Computed values

We ran HSE on BiMgSbO6 (P42nm) and found that its calculated bandgap is 1.8 eV.
When Li2LaScCd2Sb4 (P-3m1) (temperature: 300, bands: hse06) is calculated with derived from Boltzmann transport at a constant relaxation time (r2SCAN's bands fitted to HSE06's, with spin-orbit coupling), and from Boltzmann transport with scattering in proportion to the density of states (r2SCAN's bands fitted to HSE06's, with spin-orbit coupling), the two-model consensus thermoelectric power at room temperature with no doping is 9 μV K⁻¹.
We ran HSE on ordered In0.25Ga0.75N (Pmn21) and found that its formation energy is -0.4 eV atom⁻¹.
When Zr2GeN4 (Fd-3m) is calculated with r²SCAN, the volume per atom is 12 Å^3/atom.
When SrO2 (strontium peroxide) (Immm) is calculated with r²SCAN, the ε_inf is 2.97, the min ω_opt(Γ) is 24 cm-1 and the highest Γ-point phonon frequency including LO–TO splitting is 884 cm-1.
When In2GaAlSiTe4 (P1) is calculated with r²SCAN, the K_0 is 33 GPa.
We ran r2SCAN+rVV10 on Zn2BeTe2Se (Cmc21) and found that its volume per atom is 24 Å^3/atom.
When Bi3Se4 (R-3m) is calculated with r2SCAN+D4, the net magnetic moment μ is 0.0 μ_B/atom.